Computed values

With r2SCAN+rVV10, we obtain for wurtzite-structure GaN with 8.33% of its cation sites occupied by Gd ((0001) film at -3% biaxial strain, one quasi-random Ga44Gd4N48 cell) (remark: not checked against measurements) an electromechanical coupling coefficient k_t² of 0.7 %.
With PBEsol, we obtain for wurtzite-structure GaN with 16.7% of its cation sites occupied by La ((0001) film at -1% biaxial strain, one quasi-random Ga40La8N48 cell) (remark: not checked against measurements) an electromechanical coupling coefficient k_t² of 1.8 %.
Calculations on layer-ordered wurtzite AlN with In on 16.7% of cation sites, all in every second (0001) cation layer (stress-free, Al40In8N48 cell) with HSE06 (remark: the same calculation in r2SCAN+rVV10 missed its lab check) yield an electromechanical coupling coefficient k_t² of 5.4 %.
With LDA, we obtain for wurtzite-structure Al0.75Sc0.25N with 16.7% of its cation sites occupied by Y (stress-free, one quasi-random Al28Sc12Y8N48 cell) (remark: the same calculation in r2SCAN+rVV10 missed its lab check) an electromechanical coupling coefficient k_t² of 25.4 %.